Simulation summary

Task: estimate the r2SCAN result for the (110) surface of MgO (space group Fm-3m) (ending in half a plane of MgO over MgO).
Answer: energy of occupied surface states above the valence band maximum 0.13 eV, energy of the lowest unoccupied surface state below the CBM 1.67 eV and mean in-plane tensile surface stress 1.1 N/m

Q: What does r2SCAN give for the (10$\bar{1}$0) surface of BaZn$_{3}$ScGaO$_{7}$ (space group P6$_{3}$mc, no. 186) (outermost layer 2 O, subsurface BaZnScO)?
A: The energy of occupied surface states above the valence band maximum is 0.68 eV, the energy of the lowest unoccupied surface state below the CBM is 0.43 eV and the mean in-plane tensile surface stress is -0.5 N/m.

Task: estimate the r²SCAN+rVV10 result for the (011) surface of Cs$_{2}$Mn$_{3}$Te$_{4}$ (space group Ibam, no. 72) (outermost layer Mn, subsurface Te).
Answer: energy of occupied surface states above the valence band maximum 0.75 eV and mean in-plane tensile surface stress 0.0 N/m

Q: What does r2SCAN give for the (01$\bar{1}$2) surface of SrAl$_{2}$O(BO$_{3}$)$_{2}$ (space group R$\bar{3}$c, no. 167) (outermost layer a half layer of O, subsurface a half layer of Sr, a half layer of O and B)?
A: The energy of occupied surface states above the valence band maximum is 2.39 eV, the energy of the lowest unoccupied surface state below the CBM is 0.31 eV and the mean in-plane tensile surface stress is 1.1 N/m.

Task: estimate the r2SCAN result for the (010) surface of AlTaO$_{4}$ (space group Pbcn, no. 60) (outermost layer 2 O, subsurface Al).
Answer: energy of occupied surface states above the valence band maximum 0.26 eV and mean in-plane tensile surface stress 2.6 N/m

Q: What does r2SCAN give for the (010) surface of Na$_{2}$RuO$_{3}$ (space group C2/c, no. 15) (outermost layer a half layer of Na$_{2}$Ru$_{2}$, subsurface 2 O)?
A: The energy of occupied surface states above the valence band maximum is 0.25 eV, the energy of the lowest unoccupied surface state below the CBM is 0.18 eV and the mean in-plane tensile surface stress is 0.1 N/m.

Task: estimate the r²SCAN+U result for the (001) surface of Mn(SeO$_{3}$)$_{2}$ (space group P2$_{1}$/c, no. 14) (outermost layer a half layer of Mn, subsurface O).
Answer: energy of occupied surface states above the valence band maximum 0.49 eV, energy of the lowest unoccupied surface state below the CBM 1.00 eV and mean in-plane tensile surface stress 0.1 N/m

Q: What does r2SCAN give for the (10$\bar{1}$0) surface of Al$_{7}$S$_{10}$ (space group R32, no. 155) (outermost layer S (out of Al$_{3}$S), subsurface a half layer of S, Al (out of AlS), AlS$_{2}$, S, S (out of AlS), a half layer of S, 3 Al (out of Al$_{3}$S) and S)?
A: The energy of occupied surface states above the valence band maximum is 0.13 eV, the energy of the lowest unoccupied surface state below the CBM is 0.44 eV and the mean in-plane tensile surface stress is 0.0 N/m.

Q: What does r²SCAN+rVV10 give for the (100) surface of C$_{3}$H$_{4}$KN$_{7}$O (space group P2$_{1}$, no. 4) (outermost layer a half layer of N, subsurface N, K, a half layer of N and N)?
A: The energy of occupied surface states above the valence band maximum is 0.12 eV and the mean in-plane tensile surface stress is 0.1 N/m.

Q: What does r2SCAN give for the (10$\bar{1}$0) surface of CaAl$_{9}$ZrO$_{15}$(BO$_{3}$) (space group P6$_{3}$/m, no. 176) (outermost layer 2 O, subsurface O and 3 O)?
A: The energy of occupied surface states above the valence band maximum is 1.50 eV and the mean in-plane tensile surface stress is 5.2 N/m.

Q: What does r2SCAN give for the (0001) surface of Sr5(AsO4)3F (space group P63/m) (ending in half a plane of Sr over 3 O)?
A: The energy of occupied surface states above the valence band maximum is 0.15 eV and the mean in-plane tensile surface stress is 0.3 N/m.

Q: What does r2SCAN give for the (001) surface of Li$_{2}$U$_{3}$O$_{7}$(PO$_{4}$)$_{2}$ (space group I4$_{1}$/amd, no. 141) (outermost layer UO$_{2}$, subsurface 2 O)?
A: The energy of occupied surface states above the valence band maximum is 0.23 eV and the mean in-plane tensile surface stress is 1.4 N/m.

Task: estimate the r2SCAN result for the (21$\bar{3}$4) surface of Tm$_{6}$ReO$_{12}$ (space group R$\bar{3}$, no. 148) (outermost layer O (out of Tm$_{6}$ReO$_{12}$), subsurface Tm$_{6}$ReO$_{11}$ (out of Tm$_{6}$ReO$_{12}$) and Tm$_{6}$ReO$_{12}$) (remark: 4f levels left out).
Answer: energy of occupied surface states above the valence band maximum 0.32 eV and mean in-plane tensile surface stress 0.2 N/m

Task: estimate the r²SCAN+rVV10 result for the (10$\bar{1}$0) surface of BaCa$_{2}$Se$_{3}$ (space group P$\bar{3}$m1, no. 164) (outermost layer Se (out of CaSe), subsurface Ca (out of CaSe) and BaSe).
Answer: energy of occupied surface states above the valence band maximum 0.89 eV and mean in-plane tensile surface stress 0.2 N/m

Q: What does r2SCAN give for the (100) surface of YOF (space group Pnma, no. 62) (outermost layer O, subsurface Y)?
A: The energy of occupied surface states above the valence band maximum is 0.69 eV, the energy of the lowest unoccupied surface state below the CBM is 0.91 eV and the mean in-plane tensile surface stress is 0.8 N/m.

Task: estimate the r2SCAN result for the (100) surface of SrGeO$_{3}$ (space group P2$_{1}$/c, no. 14) (outermost layer O, subsurface Sr).
Answer: energy of occupied surface states above the valence band maximum 0.23 eV and mean in-plane tensile surface stress 0.9 N/m

Task: estimate the r2SCAN result for the (001) surface of La$_{2}$GaN$_{3}$ (space group C2/c, no. 15) (outermost layer N, subsurface La).
Answer: energy of occupied surface states above the valence band maximum 0.17 eV and mean in-plane tensile surface stress 1.1 N/m

Q: What does r2SCAN give for the (001) surface of MgSi16O32 (space group P2/m) (ending in 2 O over Si2O, Si2O and 2 O)?
A: The energy of occupied surface states above the valence band maximum is 0.81 eV, the energy of the lowest unoccupied surface state below the CBM is 0.24 eV and the mean in-plane tensile surface stress is -1.2 N/m.

Q: What does r2SCAN give for the (110) surface of BaPt(PO$_{4}$)$_{2}$ (space group C2/m, no. 12) (outermost layer O, subsurface P, O and 2 O)?
A: The energy of occupied surface states above the valence band maximum is 0.22 eV, the energy of the lowest unoccupied surface state below the CBM is 1.30 eV and the mean in-plane tensile surface stress is 0.1 N/m.

Task: estimate the r2SCAN result for the (001) surface of Na$_{2}$CaP$_{2}$O$_{7}$ (space group P$\bar{1}$, no. 2) (outermost layer NaO, subsurface O).
Answer: energy of occupied surface states above the valence band maximum 0.46 eV, energy of the lowest unoccupied surface state below the CBM 0.10 eV and mean in-plane tensile surface stress 0.2 N/m

Task: estimate the r2SCAN result for the (110) surface of SrS (space group Pm-3m) (ending in SrS over SrS).
Answer: energy of occupied surface states above the valence band maximum 0.37 eV and mean in-plane tensile surface stress 1.2 N/m

Task: estimate the r2SCAN result for the (110) surface of Ta$_{2}$O$_{5}$ (space group Pbam, no. 55) (outermost layer O, subsurface O and Ta).
Answer: energy of occupied surface states above the valence band maximum 1.17 eV and mean in-plane tensile surface stress 0.4 N/m

Task: estimate the r2SCAN result for the (010) surface of LiH$_{2}$PO$_{3}$ (space group Pna2$_{1}$, no. 33) (outermost layer H, subsurface H (out of Li$_{2}$H$_{2}$), PO, O, O, H, Li$_{2}$H (out of Li$_{2}$H$_{2}$) and O).
Answer: energy of occupied surface states above the valence band maximum 0.17 eV and mean in-plane tensile surface stress 0.1 N/m

Task: estimate the r2SCAN result for the (11$\bar{2}$0) surface of AlSiCN (space group P3m1, no. 156) (outermost layer AlSiCN, subsurface AlSiCN).
Answer: energy of occupied surface states above the valence band maximum 0.38 eV, energy of the lowest unoccupied surface state below the CBM 1.03 eV and mean in-plane tensile surface stress -0.8 N/m